First-principles data

α-cristobalite SiO$_2$(101) slab bearing 4.9 single silanols (≡Si-OH) per square nanometer of surface, band of the Hf-O stretch of OH bonded to Al and Hf (mixed with the Al-O stretch of OH bonded to Al and Hf; one mode per cell) at the reacting site after the step Hf-O-H* + AlMe3 → Hf-O-AlMe2* + CH4 (earlier: HfCl4 binds at O-H and loses Cl as HCl, then H2O replaces the grafted group's Cl with OH, releasing HCl (three times)), 1.6 nm² cell
functional: r²SCAN+rVV10
remark: not checked against measurements; the product may have lower forms
integrated IR absorption intensity per cell, polarised along the surface normal: 12 km/mol

monoclinic HfO$_2$ [P2$_1$/c], Nb$_{Hf}$-H$_{i}$, net spin 0 μB at charge +2 and 1 μB at charge +1, in a metastable form at charge +1
functional: HISS
remark: the pair isn't bound at some charges; such values missed their lab check
vertical PL energy, conduction band electron captured by the defect at q = +2: 1.63 eV
vertical excitation energy from the defect level to the CBM, initial charge state +1: 3.64 eV